Task: estimate the LDA result for a neutral zinc vacancy defect (VZn) (site 1 of 2) in rhombohedral CdMg3S6Zn2 (R3m) (relative to the pure elements, supercell of 48 atoms) (remark: doubtful: it includes the strain energy of another functional's geometry).
Answer: E_f 4.5 eV

Q: What does r2SCAN give for a neutral palladium vacancy defect (VPd) (site 5 of 5) in tetragonal GaMnPd14 (P4/mmm) (relative to the pure elements, supercell of 32 atoms)?
A: The E_f is 1.3 eV.

Task: estimate the r2SCAN+rVV10 result for a neutral indium vacancy defect (VIn) (site 2 of 4) in rhombohedral In3S2Se2 (R3m) (relative to the pure elements, supercell of 28 atoms).
Answer: E_f 0.2 eV

Q: What does PET-OMAD-S (machine-learned potential) give for a neutral gold self-interstitial (Au(i)) in orthorhombic Au3Zr (Pmmn) (zirconium-rich, 32 atoms/cell)?
A: The E_f is 4.9 eV.

Task: estimate the r2SCAN result for a neutral Ca interstitial in Ca4Mg3 (R-3) (28-atom cell, Ca-rich).
Answer: E_f 1.3 eV

Task: estimate the PET-MAD-S 1.6 (machine-learned potential) result for a neutral aluminum vacancy defect (VAl) (site 1 of 3) in tetragonal ordered BaAl2Si1.5Ge0.5 (P-4m2) (relative to the pure elements, supercell of 30 atoms).
Answer: E_f -0.2 eV

Q: What does HSE06 give for a neutral copper antisite on the aluminum site (CuAl) in rhombohedral AlCu2Pt2 (R-3m) (relative to the pure elements, supercell of 35 atoms) (remark: doubtful: it includes the strain energy of another functional's geometry)?
A: The E_f is -0.2 eV.

Task: estimate the r2SCAN+D3(BJ) result for a neutral In-on-Ga antisite (next to 3 As and 1 P) in In3Ga2P2As3 (Cm) (30-atom cell, from the pure elements).
Answer: E_f 0.2 eV

Task: estimate the optPBE-vdW result for a neutral indium antisite on the palladium site (InPd) in trigonal InNi2PdSb (P3m1) (relative to the pure elements, supercell of 30 atoms) (remark: doubtful: it includes the strain energy of another functional's geometry).
Answer: E_f 0.9 eV

Q: What does PBEsol give for a neutral Ce-on-Rh antisite (next to 3 Ce and 6 Pb) in CeRhPb (P-62m) (27-atom cell, from the pure elements)?
A: The E_f is 2.3 eV.

Q: What does PBEsol give for a neutral aluminum antisite on the hafnium site (AlHf) in hexagonal Al3CoCuHf3Rh (P-6) (relative to the pure elements, supercell of 27 atoms)?
A: The E_f is 0.9 eV.

Task: estimate the r2SCAN+SOC result for a neutral scandium antisite on the yttrium site (ScY) in tetragonal ScTeY (P4/nmm) (relative to the pure elements, supercell of 24 atoms) (remark: doubtful: it includes the strain energy of another functional's geometry).
Answer: E_f 0.5 eV

Task: estimate the MACE-MPA-0 (machine-learned potential) result for a neutral Sc vacancy in ScCoP (Pnma) (24-atom cell, from the pure elements).
Answer: E_f 3.3 eV

Task: estimate the optPBE-vdW result for a neutral tantalum vacancy defect (VTa) (site 1 of 2) in a sheet of MoS10Ta2W2 (relative to the pure elements, supercell of 30 atoms) (remark: doubtful: it includes the strain energy of another functional's geometry).
Answer: E_f 5.9 eV

Q: What does BEEF-vdW give for a neutral francium vacancy defect (VFr) in rhombohedral BBe2F2FrO3 (R32) (relative to the pure elements, supercell of 36 atoms) (remark: doubtful: it includes the strain energy of another functional's geometry)?
A: The E_f is 6.1 eV.

Task: estimate the PBEsol result for a neutral N interstitial in Ni8Al (I4/mmm) (27-atom cell, Ni-rich).
Answer: E_f 0.8 eV

Q: What does HSE06 give for a neutral Ta-on-Ru antisite in Ta3NbW2Ru2 (Pmm2) (32-atom cell, from the pure elements) (remark: doubtful: it includes the strain energy of another functional's geometry)?
A: The E_f is 1.2 eV.

Task: estimate the r2SCAN result for a neutral P-on-Al antisite (site 2 of 3) in Al3NP2 (P-4m2) (48-atom cell, from the pure elements).
Answer: E_f 3.0 eV

Task: estimate the WC result for a neutral palladium vacancy defect (VPd) (site 4 of 4) in triclinic As4HfPd4TiZr (P1) (relative to the pure elements, supercell of 33 atoms) (remark: doubtful: it includes the strain energy of another functional's geometry).
Answer: E_f 1.1 eV

Q: What does PBEsol give for a neutral Ti-on-Cu antisite in Hf2TiCu4Si4 (C2/m) (33-atom cell, from the pure elements)?
A: The E_f is 0.6 eV.

Task: estimate the r2SCAN result for a neutral oxygen vacancy defect (VO) in orthorhombic Na2O4Pd3 (Immm) (relative to the pure elements, supercell of 36 atoms).
Answer: E_f 3.1 eV

Task: estimate the HSE06 result for a neutral cesium vacancy defect (VCs) (10-fold site) in tetragonal Cs3H5Pd (P4/mbm) (relative to the pure elements, supercell of 36 atoms) (remark: doubtful: it includes the strain energy of another functional's geometry).
Answer: E_f 3.2 eV

Q: What does MACE-MPA-0 (machine-learned potential) give for a neutral O interstitial in GaTaO4 (Pnc2) (24-atom cell, from the pure elements)?
A: The E_f is 1.9 eV.

Task: estimate the r2SCAN result for a neutral Bi-on-La antisite in Rb2LaBiSe4 (P2/m) (32-atom cell, from the pure elements).
Answer: E_f 4.7 eV